Simulation summary

Within BLYP, rhombohedral CaGeO3 (No. 148) is found to have a calculated widest gap near the Fermi level of 3.934 eV and a calculated gap between filled and empty levels of 3.934 eV. Within HSE06 hybrid DFT, Ge substituting for Sb in FrMnSb (P4/nmm) (1 in 8) is found to have a calculated widest gap near the Fermi level of 0.455 eV, a calculated gap between filled and empty levels of 0.296 eV, a net spin moment of the cell of 1 μB and a largest spin moment on one atom of 4.609 μB. Within HSE06 hybrid DFT, CdSe (Pmmn) is found to have a calculated widest gap near the Fermi level of 1.580 eV and a calculated gap between filled and empty levels of 1.580 eV. Experiment gives CdSe (phase not stated) a band gap of 1.8 eV (300 K, direct; wurtzite or zinc blende not distinguished). Within HSE06 hybrid DFT, a substitutional titanium impurity at the selenium site in monoclinic TeSeO4 (No. 9) (1 in 4) is found to have a calculated widest gap near the Fermi level of 4.146 eV and a calculated gap between filled and empty levels of 4.146 eV.